HSE run on Mg3Y2La in P4/mmm finished: mean density of states in a window of roughly ±0.2 eV centred on E_F = 1.035 states/eV per atom, shear modulus (VRH average) = 19.29 GPa, isotropic Young's modulus in the Voigt–Reuss–Hill (VRH) scheme = 49.62 GPa, elastic stiffness c11 = 47.56 GPa, elastic stiffness c12 = 33.02 GPa, elastic stiffness c13 = 34.28 GPa
PBEsol+SOC run on Y2PdAg intermetallic in #225 finished: mean density of states in a window of roughly ±0.2 eV centred on E_F = 0.727 states/eV per atom
optB86b-vdW run on Sn4Te3Se in #5 finished: mean density of states in a window of roughly ±0.2 eV centred on E_F = 0.280 states/eV per atom
vdW-DF3-opt1 run on Mg2AuIn intermetallic in #65 finished: mean density of states in a window of roughly ±0.2 eV centred on E_F = 0.285 states/eV per atom, mean carrier speed at the Fermi energy = 10.65 10⁵ m/s